Computed values

the aqueous cleavage of the Si-Si bond of SiH2(OH)-SiH2PH2 (a cluster model of phosphorus-doped silicon) by OH⁻ (3 extra explicit H2O, [etchant] = 1 M, associative pathway) was studied in PBE0-D3(BJ)/SMD//B3LYP-D4 (remark: this method missed its lab check; the change with temperature is unreliable), where its base-10 logarithm of the per-bond Eyring rate in s⁻¹ at 80 °C and an etchant concentration of 1 mol L⁻¹ equals 4.0.
the reaction RhF<sub>2</sub>(OH)(g) → RhF(OH)(g) + F(g) was studied in r²SCAN-D4//ωB97X-D3(BJ) (remark: not checked against measurements), where its bond dissociation energy at 0 K equals 3.53 eV.